First-principles data

Within DFT (LDA), polar orthorhombic (Pca21) ZrO2 with Ce on 12.5% of the cation sites (uniform switching through the tetragonal structure, (001) film, ε_biax = 0%, one quasirandom Zr28Ce4O64 cell) (remark: the same calculation in r2SCAN+rVV10 missed its lab check; real films switch at far lower fields) is found to have an Ec (intrinsic, max. path slope, forward) of 6.3 MV/cm and a theoretical intrinsic coercivity from the steepest slope of the polarization-reversal path, backward of 5.6 MV/cm.